Calculated properties

stannite Cu2GeS4Zn in I-42m by r²SCAN+rVV10 => computed largest gap near E_F 0.799 eV, computed ε(lowest unoccupied) − ε(highest occupied) 0.799 eV; vs experiment: band gap = 2.25 eV (stannite, 300 K, direct)
H6LaNaRu in F-43m by DD-PBE0 => computed largest gap near E_F 4.010 eV, computed ε(lowest unoccupied) − ε(highest occupied) 4.010 eV
Hf2Se10VZr2 in C2/m, free-standing 2D crystal, 1 layer by rVV10 => total magnetic moment per atom 0.08 Bohr magnetons per atom
WCo2Pt in P4/mmm by GGA-PBEsol => electronic DOS in a window of about ±0.4 eV centered on the Fermi energy 1.070 states/eV per atom
InTi4 in Immm, (010) slab, 5.8 Å film by r²SCAN+SOC => electronic DOS in a window of about ±0.2 eV centered on the Fermi energy 1.624 states/eV per atom
CrHfMn3Zr in R3m by SevenNet-0 (machine-learned potential) => ΔE_mix vs. R-3m Zr2CrMn3 and R-3m Hf2CrMn3 -1.346 meV/atom
L21 GaPd2Sc, (110) slab, 20.0 Å film by LDA => E_vac − E_F 4.26 eV
Al4Ca2LaSi4Y in C2/m by r²SCAN+SOC => ΔE_f -0.53 eV/atom
AlAuCaMg in C2/m, (001) slab, 7.6 Å film by optPBE-vdW => electronic DOS in a window of about ±0.2 eV centered on the Fermi energy 0.574 states/eV per atom
Rh2Ti2Y in I4/mmm, neutral antisite Ti on the Rh sublattice, 25-atom cell by r²SCAN => electronic DOS in a window of about ±0.4 eV centered on the Fermi energy 0.906 states/eV per atom
MoTa3, (001) slab, about 11 Å thick ({332} on the underlying cubic axes) by rMS-RPBEl => computed electronic band gap 0.00 eV
Lu2MnSe4 in Fd-3m, S substituting for Se, 12.5% S by BEEF-vdW => net spin magnetisation per cell 10 μ_B, maximum spin magnetic moment on a single atom 4.280 μ_B
InTa5 in C2/m, Zr replacing Ta (site 1 of 3), 1 in 20 by HSE => electronic DOS in a window of about ±0.4 eV centered on the Fermi energy 0.593 states/eV per atom
Hg3Yb in P63/mmc, (0001) slab, 9.9 Å film by GGA-PBEsol => electronic DOS in a window of about ±0.2 eV centered on the Fermi energy 0.508 states/eV per atom
PtSiY in Pnma, Lu replacing Y, 1 in 8 by optB88-vdW => electronic DOS in a window of about ±0.4 eV centered on the Fermi energy 0.405 states/eV per atom
ordered In0.5Ga0.5P0.25As0.75 in C2, Te replacing As (site 1 of 2), 1 in 12 by LDA (remark: doubtful: it includes the strain energy of another functional's geometry) => energy of substitution 0.58 eV
γ-O2Te, As replacing O (next to 1 Te), 1 in 16 by HSE => energy of substitution 3.98 eV
AlAuNiZr, (10-10) slab, about 11 Å thick, with Zn for the outermost Au by GGA-PBEsol => computed electronic band gap 0.00 eV
ordered Sc2AgIn0.5Al0.5 in R-3m, neutral antisite In on the Ag sublattice, 32-atom cell by r²SCAN-L => electronic DOS in a window of about ±0.4 eV centered on the Fermi energy 0.791 states/eV per atom
Al5Co2 in P63/mmc, vanadium replacing Al (next to 6 Al and 6 Co), 1 in 20 by WC (remark: doubtful: it includes the strain energy of another functional's geometry) => energy of substitution 0.59 eV
Co2NiGa3 in P-3m1, (10-10) surface, 10.5 Å film by GGA-PBEsol => E_vac − E_F 4.60 eV
Co2YZn in R3m, (11-20) slab, 6.0 Å film by GGA-PBEsol => electronic DOS in a window of about ±0.2 eV centered on the Fermi energy 0.968 states/eV per atom, spin polarization near the Fermi level -37.35 %, maximum spin magnetic moment on a single atom 1.452 μ_B
MoNbS4 in Pmmn, free-standing 2D crystal, 2 layers by rev-vdW-DF2 => electronic DOS in a window of about ±0.2 eV centered on the Fermi energy 0.531 states/eV per atom
NiYZn3 in P21/m, (010) slab, 8.0 Å film by PET-OMat-S (machine-learned potential) => specific surface energy 1.12 J m⁻²